Calculated properties

According to r2SCAN+D3, Ta4AlC3 MAX phase (remark: without LO-TO splitting) has a highest zone-center phonon frequency of 688 cm⁻¹. In the lab, it shows a highest zone-centre phonon of 685 cm⁻¹ (α, highest Raman-active mode, E1g, Raman spectroscopy).